compound & system & functional & P-Ge distance at the transition state (a bond that the reaction forms) [Å] & H-P distance at the transition state (a bond that the reaction forms) [Å] & P-H distance at the transition state (a bond that the reaction breaks) [Å] & lower bound on the transition state's imaginary frequency [cm-1] \\
\hline
clean Ge(001)-2×1 & reaction PH3(g) → PH2* + H* (dissociative adsorption; PH2 goes to the Ge atom and H to the P atom) at the two atoms of one dimer (bare Ge and bare P), 2.56 nm² cell & r2SCAN+rVV10 & 2.37 & 1.83 & 1.64 & 970 \\